Calculated properties

ThNF (R-3m, rhombohedral) / HSE / lowest zone-center optical phonon frequency (negative if imaginary) 100.5 cm-1